Simulation summary

We ran revTPSS on BaYPdNiO5 [P4mm] and found that its calculated band-gap energy is 0.00 eV.
When Ba2SBr2 [R-3m] (on the lattice of Pb2SBr2) is calculated with GW (G0W0@HSE06), the calculated band-gap energy is 4.76 eV.
We ran evGW0@PBEsol on ScGe2SbTe5 [P3m1] (+2% biaxial strain in the (0001) plane, other dimensions held) and found that its calculated band-gap energy is 0.73 eV.
We ran HSEsol on Sr2Pt3LiAs4 [P-4m2] and found that its calculated band-gap energy is 0.00 eV.